DFT results

Compound & Space group & Case & Method & Remark & Result \\
\hline
C1 Si3 Sn1 & Imm2 & Ga$_\text{C}$ (next to 4 Sn), 1 out of 10 & r2SCAN & - & lattice constant a 3.683 Å; lattice constant b 3.787 Å; lattice constant c 26.89 Å; mean distance from the doped site to its 4 nearest neighbours 2.507 Å; change in volume per atom 2.105 % \\
Ge1 Sn1 Sr1 & P3m1 & In$_\text{Sn}$, 1 out of 9 & r2SCAN+rVV10 & - & computed gap between filled and empty levels 0.000 eV \\
Hf2Pt3Ni3 & Pmmm & - & r2SCAN & - & lattice constant a 3.851 Å; lattice constant b 3.894 Å; lattice constant c 7.676 Å; density 16.14 g/cm³; mean distance to the nearest neighbour 2.689 Å; mean distance from Hf to its 12 nearest neighbours 2.730 Å \\
D022 TaAl$_3$ & - & Ti$_\text{Al}$ (site 1 of 2), 3.7% Ti substitution & r2SCAN & - & density of states within about 0.4 eV of the Fermi level 0.218 states/eV per atom \\
Al1 Au3 Ga5 La3 & Cm & - & r2SCAN & - & density of states within about 0.4 eV of the Fermi level 0.440 states/eV per atom; energy of mixing from LaAuGa2 and LaAuAl2 in the R-3m structure 0.055 meV/atom \\
Al5 Au1 Ru4(110) slab & P4/mmm & 4.3-Å-thick slab & PBEsol & - & surface energy 2.25 J/m2 \\
Ge2 Sc2 Te5 & R3m & Sb$_\text{Te}$ (site 4 of 5), 1 out of 20 & r2SCAN & - & density of states within about 0.4 eV of the Fermi level 0.179 states/eV per atom \\
Ag1 Pd1 Sc2 & Fm$\bar{3}$m & V$_\text{Ag}$[0], vs. pure elements, 32 atoms/cell & HSE06 & doubtful: it includes the strain energy of another functional's geometry & defect formation energy 0.97 eV \\
Au1 La4 Pt3 & Pmm2 & Au$_\text{Pt}$[0] (site 3 of 3), 32 atoms per supercell & BEEF-vdW & - & density of states within about 0.4 eV of the Fermi level 0.807 states/eV per atom \\
Ni1 S4 Zr2(010) slab & Cm & 5.5-Å-thick slab & PBEsol & - & surface energy 1.12 J/m2 \\
NaZr2AsTe2 & R-3m & (11-20) surface, 7.9 Å film & PET-OMat-S (machine-learned potential) & - & surface energy 0.70 J/m2 \\
Pt7Cu2 & P-31m & Au substituting for Cu, 1 in 6 & r2SCAN & - & density of states within about 0.4 eV of the Fermi level 1.039 states/eV per atom \\
Ba1 Mg2 Si2 Sr1 & P4mm & Mg$_\text{Ba}$[0], 24 atoms per supercell & r2SCAN & - & mean outward shift of the defect site's first shell of neighbours -0.026 Å; largest shift of a host atom 0.132 Å \\
CsZnCd3PAs2 & Fmmm & - & SevenNet-l3i5 (machine-learned potential) & - & energy of formation -0.24 eV/atom \\
Ge2 N1 Y4 & I4/mmm & Sn$_\text{Ge}$, 1 out of 10 & TM & doubtful: it includes the strain energy of another functional's geometry & substitution energy 0.03 eV \\
IrNi2Sb6 & P-31m & - & PBEsol & - & lowest optical phonon at the zone centre (negative if imaginary) 78.95 cm⁻¹ \\
As2 Ir1 La1 Rh1(100) slab & P4/nmm & 6.5-Å-thick slab & r2SCAN+D3(BJ)-ATM+SOC & - & density of states within about 0.2 eV of the Fermi level 0.633 states/eV per atom \\
BaTlAs & P3m1 & (11-20) surface, 6.9 Å film & HSE06 & - & electron affinity 2.43 eV \\
Ag1 Pd3 Ti2 & P4mm & Cd$_\text{Ag}$, 1 out of 4 & PBEsol & - & substitution energy -0.17 eV \\
Ge3 N4 & I4$_1$/amd & Mn$_\text{Ge}$ (6-fold site), 1 out of 12 & MACE-MPA-0 (machine-learned potential) & - & substitution energy -0.20 eV \\
As1 Ga3 In1 P3 & R3m & As$_\text{In}$[0], vs. pure elements, 32 atoms/cell & HSE06 & doubtful: it includes the strain energy of another functional's geometry & defect formation energy 1.63 eV \\
Al1 O1 Sr3 & Pm$\bar{3}$m & V$_\text{Sr}$[0], vs. pure elements, 40 atoms/cell & r2SCAN & doubtful & defect formation energy 1.86 eV \\
SnPt3SSe7 & P3m1 & - & PBEsol & - & density of states within about 0.4 eV of the Fermi level 0.172 states/eV per atom \\
Cr1 Mn1 V2(110) slab & Fm$\bar{3}$m & 6.1-Å-thick slab & PBEsol & - & work function 4.92 eV \\
In1 N1 O1 Zn1 & Pca2$_1$ & - & r2SCAN & - & density 6.350 g/cm³; mean distance to the nearest neighbour 2.022 Å; lattice constant a 5.883 Å; lattice constant b 6.830 Å; lattice constant c 5.473 Å; mean distance from In to its 4 nearest neighbours 2.138 Å \\
Ba1 Ge1 P1 Rh2 & - & slab cut parallel to the (100) plane, t ≈ 8 Å, outermost Rh atoms replaced with Co & PBEsol & - & density of states within about 0.2 eV of the Fermi level 0.409 states/eV per atom \\
Ta4Nb4Mo & - & (110) film, about 14 Å thick (on the ordered crystal's own axes) & PBEsol & - & work function 4.70 eV \\
Au1 Cu1 Si2 Sr1 & I$\bar{4}$m2 & Ni$_\text{Cu}$, 1 out of 5 & rMS-RPBEl & doubtful: it includes the strain energy of another functional's geometry & substitution energy -0.24 eV \\
Ge5 Si2 Sn5 & Cm & V$_\text{Si}$[0] (site 2 of 2), vs. pure elements, 36 atoms/cell & HSE06 & doubtful: it includes the strain energy of another functional's geometry & defect formation energy 1.33 eV \\
Ga1 I1 O6 Pb1(11$\bar{2}$0) slab & P312 & 10.3-Å-thick slab & HSEsol & - & computed band gap 3.56 eV \\
Mg3 Zr2(0001) slab & R$\bar{3}$m & 12.9-Å-thick slab & v2-sregTM & - & density of states within about 0.2 eV of the Fermi level 1.558 states/eV per atom \\
Ca2 H6 Ru1(111) slab & Fm$\bar{3}$m & 4.1-Å-thick slab & r2SCAN & - & ionization energy 3.90 eV \\